Simulation summary

AcMoO4Br in C2/m was studied in r2SCAN, where its effective mass of electrons equals 2.50 m_0.
Within r2SCAN, Y₃CBi in P4/mbm, tetragonal is found to have a reflectance trough wavelength of 500 nm and a reflectivity at the dip wavelength of 29 %.
Within r2SCAN+rVV10, BNH2F2 in Cmc21 is found to have a calculated band gap of 8.54 eV.
ilmenite-type TlSbO₃ in R3̄, rhombohedral was studied in r2SCAN+rVV10 shifted to the HSE06 gap, where its photon energy at which the direct absorption coefficient reaches 1 μm⁻¹ equals 3.53 eV, its calculated absorption onset relative to the band gap equals 0.27 eV, its photon energy at which the direct absorption coefficient reaches 10 μm⁻¹ equals 3.79 eV, its α_dir(589 nm) equals 0.00 per μm and its ideal solar cell efficiency for a 0.5 μm thick absorber with direct absorption only equals 1.0 %.
Within r2SCAN, YPt₃Sb in I4mm, tetragonal is found to have a worst-axis ρ0λ of 20.6 ×10⁻¹⁶ Ω m².
RuAuAl2 in P4/mmm was studied in r2SCAN, where its cell volume per atom equals 14.4 A^3/atom.
K₂MgH₄ in I4/mmm, tetragonal was studied in r2SCAN, where its mean Bader charge on potassium atoms equals 0.79 e, its mean Bader charge on magnesium atoms equals 1.65 e and its mean Bader charge on hydrogen atoms equals -0.81 e.
Within r2SCAN, Ca2Rh4InSn3 in P-4m2 is found to have a L* of 80, a CIE a* of 1, a CIELAB b* of 7 and a chroma in the CIE L*a*b* colour space of 7.
Within r2SCAN+rVV10, KHgI₃ in Pna2₁, orthorhombic is found to have a K 3p electron count per atom (filled states) of 6.0, an occupied K 3p band center relative to the valence band maximum of -12.89 eV, a Hg 5d electron count per atom (filled states) of 10, an occupied Hg 5d band center relative to the valence band maximum of -6.10 eV, an I 5p electron count per atom (filled states) of 5.5 and an occupied I 5p band center relative to the valence band maximum of -1.25 eV.
Within r2SCAN, BiCu2AlS4 in I-42m is found to have an energy separation between the two highest valence bands of 0.05 eV.
Within r2SCAN, LiCuRu₂O₆ in Cm, monoclinic is found to have a cell volume per atom of 13.9 A^3/atom.
Within r2SCAN, Mg₂RhZn in Pm, monoclinic is found to have a reflectance trough wavelength of 450 nm and a reflectivity at the dip wavelength of 46 %.